Computed values

hexagonal Au5 Y3 in #189; PET-OMat-S (machine-learned potential); elastic tensor component C44: 36.37 GPa; Poisson's ratio from the Hill-averaged bulk and shear moduli: 0.340; longitudinal wave speed cL in a polycrystal: 3.366 km/s; aggregate shear-wave velocity VS: 1.659 km/s; θD from elastic constants: 196.4 K
tetragonal Co1 Cu2 Ru1 Ti4 in #99; PET-OMat-S (machine-learned potential); elastic tensor component C44: 73.56 GPa; Poisson's ratio from the Hill-averaged bulk and shear moduli: 0.306; longitudinal wave speed cL in a polycrystal: 5.774 km/s; aggregate shear-wave velocity VS: 3.052 km/s; θD from elastic constants: 419.1 K
SrNb2O6 in P-31m; MACE-MPA-0 (machine-learned potential); elastic tensor component C44: 29.47 GPa; largest normal-mode wavenumber at the simulation cell's Brillouin-zone center: 709.9 cm^-1; Poisson's ratio from the Hill-averaged bulk and shear moduli: 0.322; longitudinal wave speed cL in a polycrystal: 5.681 km/s; aggregate shear-wave velocity VS: 2.911 km/s; θD from elastic constants: 393.2 K
tetragonal Co1 Ir4 in #87; SevenNet-l3i5 (machine-learned potential); elastic tensor component C44: 170.2 GPa; Poisson's ratio from the Hill-averaged bulk and shear moduli: 0.337; longitudinal wave speed cL in a polycrystal: 4.854 km/s; aggregate shear-wave velocity VS: 2.405 km/s; θD from elastic constants: 334.1 K
tetragonal Cr4 V5 in #139; MACE-MPA-0 (machine-learned potential); elastic tensor component C44: 59.67 GPa; Poisson's ratio from the Hill-averaged bulk and shear moduli: 0.348; longitudinal wave speed cL in a polycrystal: 7.231 km/s; aggregate shear-wave velocity VS: 3.491 km/s; θD from elastic constants: 502.5 K
tetragonal La1 Pt2 Ti1 Zn1 in #119; MACE-MPA-0 (machine-learned potential); elastic tensor component C44: 24.76 GPa; Poisson's ratio from the Hill-averaged bulk and shear moduli: 0.396
hexagonal As2 Mn1 Sc6 in #189; PET-OMat-S (machine-learned potential); elastic tensor component C44: 57.10 GPa; Poisson's ratio from the Hill-averaged bulk and shear moduli: 0.255; longitudinal wave speed cL in a polycrystal: 5.385 km/s; aggregate shear-wave velocity VS: 3.088 km/s; θD from elastic constants: 375.9 K
rhombohedral Hf2 N4 Ti1 Zr1 in #166; PET-MAD-S 1.6 (machine-learned potential); elastic tensor component C44: 178.1 GPa; Poisson's ratio from the Hill-averaged bulk and shear moduli: 0.246; longitudinal wave speed cL in a polycrystal: 6.307 km/s; aggregate shear-wave velocity VS: 3.659 km/s; θD from elastic constants: 539.4 K
tetragonal ordered InP₀.₄As₀.₆ in #119; PET-OMat-S+D3(BJ) (machine-learned potential); elastic tensor component C44: 36.91 GPa; Poisson's ratio from the Hill-averaged bulk and shear moduli: 0.295; empirically predicted hardness HV: 4.121 GPa; longitudinal wave speed cL in a polycrystal: 4.236 km/s; aggregate shear-wave velocity VS: 2.285 km/s; θD from elastic constants: 252.0 K
LaPdAuAg in R3m; PET-OMat-S (machine-learned potential); elastic tensor component C44: 22.86 GPa; Poisson's ratio from the Hill-averaged bulk and shear moduli: 0.366; longitudinal wave speed cL in a polycrystal: 3.190 km/s; aggregate shear-wave velocity VS: 1.468 km/s; θD from elastic constants: 174.1 K
trigonal ordered Sn₁.₅Si₅.₅C in #156; PET-MAD-S 1.6 (machine-learned potential); elastic tensor component C44: 40.59 GPa; Poisson's ratio from the Hill-averaged bulk and shear moduli: 0.271; empirically predicted hardness HV: 7.085 GPa
tetragonal Ca1 Cu2 P2 in #129; MACE-MPA-0 (machine-learned potential); elastic tensor component C44: 17.56 GPa; Poisson's ratio from the Hill-averaged bulk and shear moduli: 0.366; longitudinal wave speed cL in a polycrystal: 4.982 km/s; aggregate shear-wave velocity VS: 2.293 km/s; θD from elastic constants: 304.4 K